HfTaSSe3 (P3m1), neutral Ta interstitial, 24-atom cell, from the pure elements
functional: DFT (r2SCAN)
remark: doubtful: it includes the strain energy of another functional's geometry
formation energy: 0.47 eV

Sn$_3$Zr$_2$S$_3$Se$_7$ (Cm, No. 8), neutral fluorine interstitial, simulation box of 30 atoms
functional: HSE06+D3(BJ)
calculated widest gap near the Fermi level: 0.755 eV
calculated gap between filled and empty levels: 0.000 eV

BiPd$_4$Pt$_4$ (I4/mmm, No. 139), (100) surface plane, 12.7-Å-thick slab
functional: r2SCAN+SOC
density of states within about 0.2 eV of the Fermi level: 0.982 states/eV per atom

Sn$_2$Zn$_2$Cu$_4$CSe$_7$ (Cm, No. 8), middle impurity pair
functional: PET-OMAD-S (machine-learned potential)
interaction energy of the pair (negative for attraction): 0.149 eV

SnInBr$_3$ (R3c, No. 161), (11$\bar{2}$0) surface plane, 8.0-Å-thick slab
functional: DFT (r2SCAN)
remark: doubtful: it includes the strain energy of another functional's geometry
surface energy: 0.06 J/m²

Sn$_2$Ge$_5$C (Pm, No. 6)
functional: PET-OMat-S (machine-learned potential)
formation energy: 0.33 eV per atom

V$_2$Hf$_2$C$_3$N (Pmmm, No. 47), neutral hydrogen interstitial, simulation box of 32 atoms
functional: DFT (r2SCAN)
largest shift of a host atom: 0.362 Å

Sn$_2$Ni$_3$Sb (Cmcm, No. 63)
functional: DFT-LDA
remark: doubtful: it includes the strain energy of another functional's geometry
formation energy: -0.21 eV per atom